perturbation theory (r2SCAN) run on As2Ba3P (#189) finished: ε∞ used in AMSET = 7.3
perturbation theory (r2SCAN) run on cuprite cuprous oxide finished: ε∞ used in AMSET = 8.3
perturbation theory (r2SCAN) run on Al2CaO7Sb2 (#148), temperature: 900, bands: hse06, carriers: electrons, doping: 19 finished: ε∞ used in AMSET = 3.5
perturbation theory (r2SCAN) run on MgSb4Te7 (#164) finished: ε∞ used in AMSET = 27.2
perturbation theory (r2SCAN) run on BaIn2Sb4 (Pnma) finished: ε∞ used in AMSET = 20.2
perturbation theory (r2SCAN) run on yttrium indium oxide (YInO3) (#185) finished: ε∞ used in AMSET = 4.1
perturbation theory (r2SCAN) run on MgCd2ZnO4 (Imma) finished: ε∞ used in AMSET = 4.8
perturbation theory (r2SCAN) run on ZnSb2O6 (P42/mnm) finished: ε∞ used in AMSET = 4.2